Crystal, Symmetry, System, Method, Remark, Result
monoclinic Sn4Se3S2, #8, -, PBEsol, -, E_f -0.40 eV per atom
LaBiO3, P21/c, -, HSE06, -, calculated Eg 2.85 eV
monoclinic IrCaO4, #14, -, PBEsol, -, compression modulus 132 GPa
hexagonal GaCdPd6, #187, -, optB86b-vdW, doubtful: the cell and its end members may not have kept one structure, ΔE_mix vs. P63/mmc Pd3Cd and P63/mmc Pd3Ga 17.32 meV/atom
tetragonal Co5MnTi4(110) slab, #123, 4.2 Å film, PBEsol+DMFT, -, maximum PM-phase persistent d-shell moment 3.571 Bohr magnetons; highest instantaneous on-site magnetic moment of the d electrons 3.713 Bohr magnetons
tetragonal Ni2CoMn, #123, "manganese-site vanadium, 1 in 8", PBEsol+DMFT, -, maximum PM-phase persistent d-shell moment 3.364 Bohr magnetons; highest instantaneous on-site magnetic moment of the d electrons 3.566 Bohr magnetons
orthorhombic SnPb2S3(010) slab, #44, 8.8 Å film, HSE06, -, calculated Eg 0.81 eV
ferroelectric α-ZnK2Br4, -, "neutral point defect V_{Br} (site 4 of 4), 28-atom cell", DD-RSH-CAM, doubtful, calculated widest band gap in the vicinity of the Fermi level 3.051 eV
rhombohedral CoY7I12, #148, "neutral point defect V_{I} (site 1 of 2), 40-atom cell, from the pure elements", r2SCAN+rVV10, doubtful: it includes the strain energy of another functional's geometry, defect formation energy 3.94 eV
TiP-type ZrP, -, -, rSCAN, -, density of states N(E) averaged over approximately EF ± 0.4 eV 0.312 states/eV per atom
triclinic ordered ReS1.5Se0.5, #2, "ultrathin sheet, 2 layers", rev-vdW-DF2, -, harmonic mean of the directional hole effective masses 1.809 m0
ScHf2Si2, P4/mbm, "(100) surface, 7.0 Å film", r²SCAN, -, surface formation energy 2.15 J m⁻²